## Ba2CuSi2O7 (space group C2/c)
DD-RSH-CAM results
calculated gap between filled and empty levels: 7.191 eV
largest spin moment on one atom: 0.898 μB

## Y2ZnMnO6 (space group C2/m), Fe substituting for Mn, 1 in 4
r²SCAN+rVV10 results
calculated gap between filled and empty levels: 0.480 eV

## BaSrSi (space group No. 216), point defect Va_Si[0], supercell size: 24 atoms
DFT-PBEsol results
remark: doubtful: the moment doesn't fit the electron count, so bands are partly filled on this k-mesh
calculated gap between filled and empty levels: 0.000 eV

## RbK3Cd2Sn2 (space group No. 6), point defect Cd_K[0] (site 2 of 3), supercell size: 32 atoms
hybrid DFT (HSE06) results
calculated gap between filled and empty levels: 0.000 eV

## W2MoSe2Te4 (space group No. 187), point defect Nb_Mo, substitution level 1/4
M11 results
calculated gap between filled and empty levels: 0.000 eV

## La2PbI2 (space group No. 164), point defect Va_Pb[0], supercell size: 35 atoms
rev-vdW-DF2 results
calculated gap between filled and empty levels: 0.000 eV

## ScRhZn4 (space group No. 216), point defect Sc_Rh[0], supercell size: 24 atoms
hybrid DFT (HSE06) results
remark: doubtful: the moment doesn't fit the electron count, so bands are partly filled on this k-mesh
calculated gap between filled and empty levels: 0.000 eV
net spin moment of the cell: 2.23 μB
largest spin moment on one atom: 0.580 μB

## MnSb2S4 (space group P-1), P substituting for S (site 4 of 4), 1 in 16
DFT (LDA) results
remark: not the ground state
calculated gap between filled and empty levels: 0.000 eV

## SrNi2TeO6 (space group No. 146), point defect Cu_i[0], supercell size: 40 atoms
hybrid DFT (HSE06) results
calculated gap between filled and empty levels: 1.199 eV
net spin moment of the cell: 1 μB
largest spin moment on one atom: 1.692 μB

## Zn3V2O8 (space group Cmce), Te substituting for Zn (site 1 of 2), 1 in 6
DD-RSH-CAM results
calculated gap between filled and empty levels: 2.985 eV
net spin moment of the cell: 2 μB
largest spin moment on one atom: 0.829 μB

## Mg6CdZnS8 (space group No. 123), point defect Bi_S (next to 6 Mg), substitution level 1/16
DFT-PBEsol results
calculated gap between filled and empty levels: 0.000 eV

## CuHg2GaSe4 (space group No. 121)
SCAN+rVV10 results
calculated gap between filled and empty levels: 0.000 eV

## Se2S (space group No. 4), point defect As_Se (site 2 of 2), substitution level 1/24
HSE06+D3(BJ) results
calculated gap between filled and empty levels: 1.244 eV
net spin moment of the cell: 1 μB
largest spin moment on one atom: 0.352 μB

## Hg3ZnTe4 (space group No. 38), point defect As_Te (next to 3 Hg and 1 Zn), 12.5% As doping
BEEF-vdW results
calculated gap between filled and empty levels: 0.000 eV

## BeCdHg6Se8 (space group No. 111), point defect Hg_i[0], supercell size: 32 atoms
DFT-PBEsol results
calculated gap between filled and empty levels: 0.000 eV

## MgCd2SnO4 (space group No. 38), point defect Cd_Mg[0], supercell size: 32 atoms
HSE06+D3(BJ) results
calculated gap between filled and empty levels: 1.265 eV